{"formula": "Sr2CoO4", "sg": "I4/mmm", "xc": "r2SCAN meta-GGA", "volume per atom [Å³/atom]": 12.6}